{"compound": "Ga₄N₃F₃", "space_group": "Cm", "method": "WC", "volume [Å³ per atom]": 11.1}
{"compound": "ordered Mg₀.₂₅Cd₀.₇₅S", "space_group": "I-42m", "method": "HSE06 hybrid DFT", "computed band gap [eV]": 2.67}
{"compound": "zinc blende BN", "method": "revTPSS", "median energy of the optical transitions [eV]": 12.38}
{"compound": "Pb3Sn2CdS6", "space_group": "C2/m", "method": "r2SCAN meta-GGA", "lowest optical phonon at the zone centre (negative if imaginary) [cm⁻¹]": 26.33}
{"compound": "CuFeBr₂I₂", "space_group": "P1", "system": "biaxially strained by -1% in the (010) plane", "method": "HSE06 hybrid DFT", "longest distance from Br to its first shell of neighbours [Å]": 2.493, "strain normal to the (010) plane [%]": 0.632}
{"compound": "In₂O₃", "space_group": "Cmc2₁", "system": "biaxially strained by -3% in the (001) plane", "method": "GW (G₀W₀@HSE06)", "computed band gap [eV]": 3.52, "measured": "unstrained In2O3 (Ia-3): band gap 2.7 eV"}
{"compound": "Co₂PtNi₄", "space_group": "Imm2", "method": "SevenNet-l3i5 (machine-learned potential)", "shear modulus (Hill average) [GPa]": 90.77, "Young's modulus (Hill average) [GPa]": 242.0, "Poisson's ratio (Hill average)": 0.333, "longitudinal speed of sound in a polycrystal [km/s]": 5.682, "transverse speed of sound in a polycrystal [km/s]": 2.844, "elastic Debye temperature [K]": 419.9}
{"compound": "MoPt4", "space_group": "I4/mmm", "method": "PET-MAD-S 1.6 (machine-learned potential)", "energy of formation [eV per atom]": -0.21}